Simulation summary

Crystal, Functional, Remark, Result
isolated Zn adatom at the A-type step (square microfacet) of Ir(111), transition-state theory on RPBE with r2SCAN+rVV10's prefactor, the same calculation in r2SCAN+rVV10 missed its lab check on barriers, rate per path of hopping on the terrace (25 °C) 4.6e+10 s⁻¹; rate per path of hopping on the terrace (100 °C) 9.9e+10 s⁻¹
single Fe adatom at a densely packed step edge of Au(100), transition-state theory on PBEsol with r2SCAN+rVV10's prefactor, the same calculation in r2SCAN+rVV10 missed its lab check on barriers, rate per path of hopping on the terrace (25 °C) 1.1e-06 s⁻¹; rate per path of hopping on the terrace (100 °C) 0.0062 s⁻¹; rate per path of hopping on the terrace (250 °C) 120 s⁻¹; rate per path of hopping on the terrace (400 °C) 27000 s⁻¹
a single Bi adatom at an A step (with a square microfacet) of Zn(0001), transition-state theory on r2SCAN+rVV10, this method missed its lab check on barriers, rate per path of hopping on the terrace (25 °C) 2.9e+10 s⁻¹; rate per path of hopping on the terrace (100 °C) 6.2e+10 s⁻¹
"single magnesium adatom at the B-type step edge, with its triangular microfacet, on platinum (111)", transition-state theory on RPBE with PBEsol's prefactor, "the same calculation in r2SCAN+rVV10 missed its lab check on barriers; only a scale, as the barrier is under 3 kT", rate per path of hopping on the terrace (250 °C) 2e+11 s⁻¹; rate per path of hopping on the terrace (400 °C) 3.7e+11 s⁻¹